Simulation summary

Calculations on Sr4Fe3RuO12 in P4/mmm with r2SCAN+U yield a ρλ along the worst axis of 227 ×10⁻¹⁶ Ω m² and a degree of spin polarization of the current of 39 %.

With r2SCAN, we obtain for Rh$_{2}$Sb$_{2}$ScV in Pmn2$_{1}$ a net magnetic moment μ of 0.0 Bohr magnetons per atom.